yttrium zirconium iridium oxide (YZrIrO₆) in #29 / r2SCAN+rVV10 / heat of formation -2.7 eV/atom
cobalt zinc antimonide (Co₂Zn₃Sb₄) in #12 / r2SCAN+rVV10 / heat of formation 0.0 eV/atom
B1 vanadium monocarbide / r²SCAN / heat of formation -0.5 eV/atom; vs lab value: formation enthalpy = -24.1 kcal/mol (cubic face-centered)
TiSO₄ in #1 / r2SCAN+U+rVV10 / heat of formation -2.2 eV/atom